HSE03+SOC predicts that ordered CsK₀.₅Rb₀.₅Se (P4̄m2) has a mean electron effective mass of 0.34 m_e.

WC gives Sr₂SbH (P4/nmm) a mean electron effective mass of 0.52 m_e.

r2SCAN gives ordered RbSnP₀.₅Sb₀.₅ (P3m1) a mean electron effective mass of 0.35 m_e.

r2SCAN gives ZnInTlSiTe₄ (I222) a mean electron effective mass of 0.46 m_e.

HISS gives ordered Mg₀.₅Hg₀.₅S (P3m1) a mean electron effective mass of 0.19 m_e.

MVS predicts that MoW3O12 (Pm) has a mean electron effective mass of 0.44 m_e.

r2SCAN gives SnAg₂Cl₆ (R3̄) (remark: doubtful: two programs disagree under PBEsol) a mean electron effective mass of 0.79 m_e.

TASK predicts that SrBa₂H₃O₃Br₃ (R3) has a mean electron effective mass of 0.52 m_e.

r2SCAN predicts that ordered Hg₀.₂Zn₀.₈Te (I4̄) has a mean electron effective mass of 0.09 m_e.

r2SCAN gives RuBaF₆ (R3̄m) (remark: doubtful) a mean electron effective mass of 7.03 m_e.

r2SCAN predicts that BiIrLiAsO₆ (R3) has a mean electron effective mass of 1.01 m_e.

LDA predicts that YInSc₂N₄ (C2/m) has a mean electron effective mass of 0.42 m_e.

r2SCAN gives strontium arsenide (Sr₃As₂) (P3̄m1) (remark: doubtful: it relaxed to a cell whose proportions differ from the given one's by over 8%) a mean electron effective mass of 0.66 m_e.

PBEsol gives ordered PbS₀.₂Se₀.₄Te₀.₄ (R3m) (remark: doubtful) a mean electron effective mass of 0.12 m_e.

optB88-vdW gives ordered Cs₀.₅Rb₀.₅S (Pmc2₁) a mean electron effective mass of 1.51 m_e.

r2SCAN gives Al₂OsTi (F4̄3m) a mean electron effective mass of 0.37 m_e.